Calculated properties

- V2W5C2N5 (space group P3m1, trigonal): vdW-DF3-opt2 density of states within about 0.4 eV of the Fermi level 0.333 states/eV per atom
- hafnium niobium carbide (Hf3NbC4) (space group Cmmm, orthorhombic), neutral interstitial C, 32-site supercell: PBEsol density of states within about 0.4 eV of the Fermi level 0.229 states/eV per atom
- radium calcium platinum oxide (Ra2CaPtO6) (space group Fm-3m, cubic), neutral missing Ca atom, 40-site supercell: r2SCAN-L density of states within about 0.4 eV of the Fermi level 0.714 states/eV per atom
- ScTiIr intermetallic (space group P31m, trigonal), neutral missing Ir atom (9-fold site), 27-site supercell: HSE06 density of states within about 0.4 eV of the Fermi level 0.718 states/eV per atom
- YAuBi2 intermetallic (space group P4/mmm, tetragonal): r2SCAN density of states within about 0.4 eV of the Fermi level 0.467 states/eV per atom
- yttrium palladium selenide (Y2PdSe) (space group R-3m, rhombohedral), Te substitutional on Se, on 1 of 7 sublattice sites: vdW-DF-cx density of states within about 0.4 eV of the Fermi level 0.641 states/eV per atom
- A15 Nb3Ge (space group Pm-3n, cubic), Mg substitutional on Nb, x_Mg = 4.17%: r2SCAN density of states within about 0.4 eV of the Fermi level 0.864 states/eV per atom
- SrGaBi intermetallic (space group Pnma, orthorhombic): HISS density of states within about 0.4 eV of the Fermi level 0.115 states/eV per atom
- cobalt zinc antimonide (CoZnSb) (space group F-43m, cubic): LDA density of states within about 0.4 eV of the Fermi level 0.759 states/eV per atom
- lanthanum iridium oxide (La5Ir2O12) (space group C2/m, monoclinic), neutral missing La atom (site 3 of 3), 38-site supercell: MS1 density of states within about 0.4 eV of the Fermi level 0.436 states/eV per atom
- SrRhGe2Si (space group I4mm, tetragonal): PBEsol density of states within about 0.4 eV of the Fermi level 0.362 states/eV per atom
- MnIr3Al2 (space group P4/mmm), neutral Mn vacancy, 24-atom cell: r2SCAN density of states within about 0.4 eV of the Fermi level 0.386 states/eV per atom, spin polarisation near the Fermi level 18.93 %, net spin moment of the cell 3.617 μB, largest spin moment on one atom 3.828 μB
- Ti3FeAl3Si2 (space group P31m): LDA density of states within about 0.4 eV of the Fermi level 0.763 states/eV per atom
- magnesium silicide (Mg2Si) (space group P-62m, hexagonal): MS2 density of states within about 0.4 eV of the Fermi level 0.204 states/eV per atom
- L12 Ni3Ge, Co substitutional on Ge, on 1 of 8 sublattice sites: PBEsol density of states within about 0.4 eV of the Fermi level 0.851 states/eV per atom, spin polarisation near the Fermi level -26.01 %, net spin moment of the cell 5.484 μB, largest spin moment on one atom 2.028 μB
- copper gallium tin oxide (CuGaSn2O6) (space group R3, rhombohedral), Bi substitutional on Sn (site 2 of 2), on 1 of 8 sublattice sites: r2SCAN density of states within about 0.4 eV of the Fermi level 0.439 states/eV per atom